Simulation summary

## amorphous InGaZnO4 (cooled at 3 K/ps), Zn atom (bonded to 4 O at 1.91 to 2.14 Å), defect-free, quenched sample 7
LAK on r²SCAN geometries results
remark: such values missed their lab check; a learned potential made the glass
quadrupole coupling C_Q of ⁶⁷Zn: -20.2 MHz